1. Cs2LiInCl6 [R-3m, #166]: r²SCAN+rVV10 electron effective mass 0.97 m_e
2. K2NpW3O12 [R-3m, #166]: r2SCAN electron effective mass 1.40 m_e
3. YAsP4 [P21/m]: r2SCAN electron effective mass 0.47 m_e
4. KOsCl6 [R-3, #148]: r²SCAN+rVV10 electron effective mass 8.50 m_e
5. CsTlNpSe3 [P21/m, #11]: r²SCAN+rVV10 electron effective mass 16.00 m_e
6. Cs2Pt (cesium platinide) [P63/mmc, #194]: r2SCAN electron effective mass 0.54 m_e
7. Cs4Ac3BiS8 [R-3m]: r²SCAN+rVV10 electron effective mass 0.61 m_e
8. GaRhCl6 [C2, #5]: r²SCAN+rVV10 electron effective mass 3.80 m_e
9. CaMg2BiP [P3m1, #156]: r²SCAN+rVV10 electron effective mass 0.42 m_e
10. LiPdPSe4 [I4/mcm, #140]: r2SCAN electron effective mass 0.43 m_e
11. Ac3BiSn4O14 [R-3m, #166]: r2SCAN electron effective mass 0.46 m_e
12. MgCo4O8 [C2/m, #12]: r²SCAN+U electron effective mass 8.90 m_e
13. Cr2(SO4)3 (chromium(III) sulphate) [P21/c, #14]: r²SCAN+U electron effective mass 5.50 m_e
14. Mn2GaCr3S8 [R-3m, #166]: r2SCAN electron effective mass 0.59 m_e
15. CuMoF6 [P-1, #2]: r²SCAN+U electron effective mass 11.00 m_e
16. Na2SO4·8H2O [P-1, #2]: r²SCAN+rVV10 electron effective mass 0.52 m_e